crystal & symmetry & case & theory & remark & ¹⁷⁷Hf isotropic hyperfine parameter a_iso [MHz] & dipolar ¹⁷⁷Hf hyperfine coupling constant T (A∥ = a_iso + 2T) [MHz] \\
\hline
monoclinic HfO2 & P21/c & Al on Hf's site next to a vacancy of O, charge 0, spin 1/2, on the O site with 3 Hf at a mean 2.08 Å, about C1 symmetry, nucleus: Hf with 7 O at 2.05 to 2.25 Å, 3.38 Å from the atom with the most spin & PBEsol on HSE06 geometries & hardly checked against measurements for such a metal; the orbital term is left out, and may be large; the isotropic part lacks core polarization & 22.6 & 0.42 \\